triclinic Ga6N3P2As (space group P1, #1)
functional: PBEsol
density of states N(E) averaged over approximately EF ± 0.4 eV: 0.052 states/eV per atom

rock-salt InN
functional: r2SCAN
a: 4.662 angstrom
calculated density: 8.446 g cm⁻³
average nearest-neighbor distance: 2.331 angstrom
average distance d_avg from In to the 6 nearest atoms: 2.331 angstrom
expt.: InN (hexagonal, P63mc): density 6.88 g/cm³ (298 K)

MoPt2 (space group Immm)
functional: PBE
density of states N(E) averaged over approximately EF ± 0.2 eV: 0.648 states/eV per atom
⟨vF⟩: 5.051 10⁵ m/s

hexagonal Co2AsI (space group P-6m2, #187), (11-20) surface plane, film 10.8 angstroms in thickness
functional: BLYP
remark: doubtful: it includes the strain energy of another functional's geometry
γ_surf: 0.03 J m-2

chalcopyrite CuGaSe2 (space group I-42d), (110) surface, 6.0 Å film
functional: RPBE
ionization potential (IP): 5.27 eV

rhombohedral ZnGeCSe (space group R3m, #160)
functional: PET-OMAD-S (machine-learned potential)
elastic stiffness constant C44: 44.07 GPa

RbBr, film, in (001) orientation,, ~10 Å thick, outermost Rb replaced by Ag
functional: HSE06
theoretical smallest direct gap: 2.843 eV

fcc Sc
functional: optB88-vdW
remark: doubtful: the k-mesh, or the interpolation on it, may be too coarse
density of states N(E) averaged over approximately EF ± 0.4 eV: 1.780 states/eV per atom